DFT results

We ran HSE06-D3(BJ)//r2SCAN+rVV10 on the etch step (*O)SiF3 + CH3F(g) → *OCH3 + SiF4(g) (CH3F breaking the last Si-O back bond; once the site has reacted with 2 HF) on noncrystalline SiO2 surface with 4.1 OH per 100 Å² (at the Si that starts bonded to F at 1.56, F at 1.57, F at 1.57 and O at 1.60 Å, whose 1.60 Å bond breaks, 1.45 nm² cell) (remark: r2SCAN+rVV10 missed its lab check on barriers; one patch of a glass that a learned potential made; one site of one small amorphous model; the surface is metastable, as it has a lower form) and found that its ΔE‡ relative to the adsorbed reactants is 2.39 eV, its transition-state energy relative to the separated reactants is 2.06 eV, its reverse barrier from the adsorbed products is 2.22 eV and its max(E_later − E_earlier) over all pairs of states on the reaction pathway, desorption included is 2.39 eV. When the reaction SiCl4(g) → SiCl3* + Cl* (dissociative adsorption) at the two atoms of one dimer (bare Si and bare Si) on Cl-terminated Si(001)-2×1 (except at the reaction site) (2.36 nm² cell) is calculated with HSE06-D3(BJ)//r2SCAN+rVV10 with a ωB97M-V cluster correction (remark: r2SCAN+rVV10 missed its lab check on barriers), the barrier height ΔE‡ referenced to the adsorbed reactant state is 0.71 eV, the transition-state energy relative to the separated reactants is 0.08 eV, the reverse barrier height is 2.27 eV and the overall Ea (max. rise from any state to a later state) is 0.71 eV.